gaseous SiBr(OMe)2⁺, singlet, cation of: bromodimethoxosilicon / ωB97X-D3(BJ) / zero-point energy 2.409 eV
gaseous SrH⁻, singlet, anion of: strontium monohydride / ωB97X-D3(BJ) / zero-point energy 0.060 eV / harmonic wavenumber 973 cm-1
gaseous GaCl2(NEt2)⁺, doublet, cation of: dichloro(diethylamido)gallium / ωB97X-D3(BJ) / zero-point energy 3.826 eV
gaseous MoF⁻, quintet, anion of: molybdenum monofluoride / ωB97X-D3(BJ) (remark: a ground state's spin is unsure) / zero-point energy 0.033 eV / harmonic wavenumber 539 cm-1
gaseous NH2⁻, singlet, anion of: amino radical / ωB97X-D3(BJ) / zero-point energy 0.511 eV
gaseous TiF(OH)2⁻, singlet, anion of: fluorodihydroxotitanium / ωB97X-D3(BJ) / zero-point energy 0.681 eV / lowest harmonic wavenumber 125 cm-1 / highest harmonic wavenumber 3855 cm-1
gaseous Rh(EtCp)(C2H4)⁻, doublet, anion of: (ethylcyclopentadienyl)(ethylene)rhodium / ωB97X-D3(BJ) / zero-point energy 5.211 eV
gaseous ZrF4(NCMe), name: (acetonitrile)tetrafluorozirconium / ωB97X-D3(BJ) / zero-point energy 1.512 eV
gaseous AuCl(CO)⁺, doublet, cation of: carbonylchlorogold / ωB97X-D3(BJ) / zero-point energy 0.235 eV / lowest harmonic wavenumber 39 cm-1 / highest harmonic wavenumber 2352 cm-1
gaseous InMe2(SH)⁻, doublet, anion of: dimethyl(sulfanyl)indium / ωB97X-D3(BJ) / zero-point energy 2.122 eV
gaseous WF6(SMe2), name: (dimethyl sulfide)hexafluorotungsten / ωB97X-D3(BJ) / zero-point energy 2.566 eV
gaseous NOI⁻, doublet, in loosely held pieces, anion of: iodooxonitrogen / ωB97X-D3(BJ) / zero-point energy 0.135 eV
gaseous AlMe(OAc)⁻, singlet, anion of: (acetato)(methyl)aluminium / ωB97X-D3(BJ) / zero-point energy 2.332 eV
gaseous GeF(dmamp)⁻, doublet, rearranged, anion of: (1-dimethylamino-2-methyl-2-propoxo)fluorogermanium / ωB97X-D3(BJ) (remark: the ion is at best metastable) / zero-point energy 5.476 eV
gaseous HfCp⁺, singlet, cation of: (cyclopentadienyl)hafnium / ωB97X-D3(BJ) (remark: a ground state's spin is unsure) / zero-point energy 2.294 eV
gaseous Ru(EtCp)Me, name: (ethylcyclopentadienyl)(methyl)ruthenium / ωB97X-D3(BJ) / zero-point energy 4.810 eV